r2SCAN+rVV10+SOC gives an ultrathin sheet of uranyl fluoride (space group R-3m) (1 layer) a cleaving energy of 0.20 J/m^2.
r2SCAN predicts that Bi4SnSiO10 (space group Cm) has a photon energy at which the absorption coefficient reaches 10 μm⁻¹ of 3.786 eV, a reflectance (589 nm) of 15.50 %, a refractive index n (λ = 589 nm) of 2.299, an extinction coefficient at 589 nm of 0.000, a refractive index n (λ = 193 nm) of 2.388 and an extinction coefficient at 193 nm of 1.120.